{"compound": "Hf0.5Zr0.5O2 in the tetragonal P42/nmc structure with Sr replacing 3.12% of the cations, charge-balanced by vacancies on 1.56% of the O sites", "system": "clamped to the polar phase's (111) plane at +3% biaxial strain, in its own lowest orientation, one quasi-random Zr16Hf15SrO63 cell", "method": "r2SCAN+rVV10", "remark": "the tetragonal cell is distorted, and is tetragonal only on average", "mean Born effective charge of Sr [e]": 2.59, "mean Born effective charge of Hf [e]": 5.15, "mean Born effective charge of Zr [e]": 5.28, "mean Born effective charge of O [e]": -2.61}